DFT results

r2SCAN on r2SCAN+rVV10 geometries gives a surface O atom (bonded to Si, and to Si of the adsorbate; 0.1 Å above the adsorbate-free surface's top heavy atom) beside the adsorbed product of the step O-SiMe2(NMe2)* + H2O → O-SiMe(NMe2)(OH)* + CH4 (earlier: SiMe2(NMe2)2 binds at O-H and loses NMe2 as HNMe2) on α-cristobalite SiO2(101) with 4.9 single silanols per nm² (coverage 0.61 per nm²) (remark: the product may have lower forms) an O Bader charge (ground state) of -1.63 e and a Bader charge of O with the core hole (hole charge included) of -0.91 e.
r2SCAN on r2SCAN+rVV10 geometries gives an O atom (in C2F3O2; bonded to C, and to Zr of the surface) of reacted CF3COOH (split into C2F3O2 (on Zr) and H (on O)) on monoclinic ZrO2(-111) hydroxylated to 4.5 bridged OH groups/nm² (0.75 nm⁻² coverage) (remark: other products may be lower) an O Bader charge (ground state) of -1.27 e, a Bader charge of O with the core hole (hole charge included) of -0.73 e and a change in adsorbate Bader electron population from the ground state to the core-hole state (overestimates electron transfer) of 0.18.
r2SCAN on r2SCAN+rVV10 geometries predicts that a surface O atom (bonded to H and 2 Hf; donating an H bond to S; 0.1 Å above the adsorbate-free surface's top heavy atom) beside reacted H2S (split into SH (on Hf) and H (on O)) on bare (001) surface of monoclinic HfO2 (0.95 nm⁻² coverage) (remark: the surface is metastable, as it has a lower form; other products may be lower) has an O Bader charge (ground state) of -1.36 e and a Bader charge of O with the core hole (hole charge included) of -0.83 e.
DFT (r2SCAN) predicts that P(Al) in α-Al2O3 (charge +2, atom: O with 1 P at 1.69 Å and 3 Al at 1.96 to 2.24 Å, 1.7 Å from the defect) has a net Bader charge on O in the ground state of -1.60 e and a shift in the QTAIM atomic charge of O from its value in the defect-free crystal of 0.07 e.
r2SCAN on r2SCAN+rVV10 geometries gives an O atom (in ClMoO2; bonded to Mo; accepting an H bond from O; one of 2 alike) of the adsorbed product of the step O-H* + MoO2Cl2 → O-MoO2Cl* + HCl on amorphous InGaZnO4 with 6.9 OH groups/nm² (0.86 nm⁻² coverage) (remark: one small patch, and a learned potential made the glass; the surface is metastable, as it has a lower form; the product may have lower forms; less sure, as electrons probably drifted into a level that the hole pulls down) a Bader charge of O with the core hole (hole charge included) of -0.57 e and a change in adsorbate Bader electron population from the ground state to the core-hole state (overestimates electron transfer) of 0.36.
r2SCAN on r2SCAN+rVV10 geometries predicts that an O atom (in C2F3O2; bonded to C, and to Ir of the surface; one of 2 alike) of reacted CF3COOH (split into C2F3O2 (on Ir) and H (on O)) on Ir(111)-(2×2) with 0.25 ML of O in fcc sites (0.98 nm⁻² coverage) (remark: other products may be lower) has an O Bader charge (ground state) of -1.11 e, a Bader charge of O with the core hole (hole charge included) of -0.70 e, a change in adsorbate Bader electron population from the ground state to the core-hole state (overestimates electron transfer) of 0.56 and a spread of the O 1s initial-state shifts across like atoms (highest minus lowest) of 0.09 eV.